Within DFT-r2SCAN, an O atom (neighbours Zn at 1.93 Å (which has 4 O), Zn at 2.04 Å (4 O), Zn at 2.10 Å (3 O), In at 2.14 Å (5 O); 2.95 Å from the defect) at an O vacancy holding two H (charge 0; as two H on metals; the missing O was bonded to 3 Zn; nearest metals Zn at 1.6 Å, Zn at 2.1 Å, Zn at 2.3 Å, Zn at 3.1 Å and In at 3.7 Å) in amorphous InGaZnO4 generated with a cooling rate of 270 K/ps (remark: such values missed their lab check; a learned potential made the glass; the sign means little, as η is near 1) is found to have a C_Q (e²qQ/h) of ¹⁷O of 0.87 MHz and an electric-field-gradient (EFG) asymmetry η of 0.92.